Task: estimate the PET-OMAD-S+D3(BJ) (machine-learned potential) result for ilmenite-type ZnGeO₃ (+4.5% shear strain between [1-100] and [0001]).
Answer: strain-induced change in total energy 1.979 meV per atom and shear stress σ_s 1.504 GPa

Q: What does MACE-MPA-0 (machine-learned potential) give for SnCa₂Ba (No. 63) (remark: doubtful: it relaxed to a cell whose proportions differ from the given one's by over 8%)?
A: The Voigt–Reuss–Hill shear modulus is 12.98 GPa, the E_Hill is 32.90 GPa, the VRH Poisson's ratio is 0.267, the polycrystalline longitudinal sound velocity is 3.419 km s⁻¹, the v_t (polycrystal) is 1.929 km s⁻¹ and the Θ_D (elastic) is 186.8 K.

Q: What does M06-SX give for C₁₄H₂₂CuN₄ (No. 2) (remark: doubtful)?
A: The hole eff. mass (directional harmonic avg.) is 7.585 m0.

Q: What does DFT-PBEsol give for Nb2RuCo3Si4 (P-4m2) (at 15 GPa)?
A: The 589 nm reflectivity is 54.63 %, the index of refraction at 589 nm is 4.371, the 589 nm extinction coefficient is 3.112, the index of refraction at 193 nm is 1.638 and the 193 nm extinction coefficient is 2.035.

Q: What does DFT-r2SCAN give for TiSe (Pnma)?
A: The distance from Ti to its farthest first-shell neighbor is 2.963 Å.

Task: estimate the DFT-r2SCAN result for TiAl₂N₃ (No. 65).
Answer: DOS within ~0.4 eV of E_F 0.185 states/eV per atom, Voigt–Reuss–Hill shear modulus 213.0 GPa, E_Hill 508.4 GPa, VRH Poisson's ratio 0.194, polycrystalline longitudinal sound velocity 11.11 km s⁻¹ and v_t (polycrystal) 6.852 km s⁻¹

Task: estimate the PET-OMat-S (machine-learned potential) result for Sn₄CoMn₃Y₂ (No. 115).
Answer: atomic volume 20.9 Å³ per atom

Q: What does rev-vdW-DF2 give for NiZrAs (No. 63) (+1.6% biaxial strain in the (001) plane, other dimensions held)?
A: The DOS within ~0.2 eV of E_F is 0.904 states/eV per atom, the strain-induced change in total energy is 7.976 meV per atom and the mean in-plane stress (negative in compression) is 4.498 GPa.